Calculated properties

YB₂C (space group P4₂/mbc) by DFT-r2SCAN -> colour CIELAB (L*) 64, colour CIELAB (a*) 2, colour CIELAB (b*) 7, colour CIELAB (C*) 7
CeFe3B2 (space group Cmmm) by DFT-r2SCAN -> colour CIELAB (L*) 79, colour CIELAB (a*) 1, colour CIELAB (b*) 5, colour CIELAB (C*) 5
Be₂Ta₃B₄ (space group C2/m) by DFT-r2SCAN -> colour CIELAB (L*) 78, colour CIELAB (a*) -1, colour CIELAB (b*) 3, colour CIELAB (C*) 3
HfTiSnC (space group P-3m1) by DFT-r2SCAN -> colour CIELAB (L*) 75, colour CIELAB (a*) -1, colour CIELAB (b*) 0.00, colour CIELAB (C*) 1
Ti₃Ge (space group Pm-3m) by DFT-r2SCAN -> colour CIELAB (L*) 77, colour CIELAB (a*) -3, colour CIELAB (b*) -2, colour CIELAB (C*) 4
Sc5ZrN4 (space group C2/m) by DFT-r2SCAN -> colour CIELAB (L*) 72, colour CIELAB (a*) -1, colour CIELAB (b*) 20, colour CIELAB (C*) 20
Pd₄TiZr₂P₄ (space group Pm) by DFT-r2SCAN -> colour CIELAB (L*) 76, colour CIELAB (a*) 2, colour CIELAB (b*) 3, colour CIELAB (C*) 4
BiAu₂Y₅ (space group I4/mcm) by DFT-r2SCAN -> colour CIELAB (L*) 71, colour CIELAB (a*) 4, colour CIELAB (b*) 8, colour CIELAB (C*) 9
TiPd12Bi3 (space group P4/mmm) by DFT-r2SCAN -> colour CIELAB (L*) 84, colour CIELAB (a*) -1, colour CIELAB (b*) 2, colour CIELAB (C*) 2
SrLaPd2As2 (space group P-3m1) by DFT-r2SCAN -> colour CIELAB (L*) 68, colour CIELAB (a*) -3, colour CIELAB (b*) 5, colour CIELAB (C*) 6
Al₅InSr₃Ba₂ (space group P-6m2) by DFT-r2SCAN -> colour CIELAB (L*) 77, colour CIELAB (a*) 0.00, colour CIELAB (b*) 5, colour CIELAB (C*) 5
AlNi₄Y (space group F-43m) by DFT-r2SCAN -> colour CIELAB (L*) 76, colour CIELAB (a*) 5, colour CIELAB (b*) 3, colour CIELAB (C*) 6
SnAg₃Sr₂ (space group Cm) by DFT-r2SCAN -> colour CIELAB (L*) 82, colour CIELAB (a*) -5, colour CIELAB (b*) 3, colour CIELAB (C*) 6
InAu₆Cu₅ (space group P2/m) by DFT-r2SCAN -> colour CIELAB (L*) 84, colour CIELAB (a*) 7, colour CIELAB (b*) 15, colour CIELAB (C*) 16
NbHfGeC (space group P-3m1) by DFT-r2SCAN -> colour CIELAB (L*) 76, colour CIELAB (a*) 0.00, colour CIELAB (b*) 0.00, colour CIELAB (C*) 0.00
AlAgIrLa₂ (space group P2₁/m) by DFT-r2SCAN -> colour CIELAB (L*) 77, colour CIELAB (a*) -1, colour CIELAB (b*) 4, colour CIELAB (C*) 4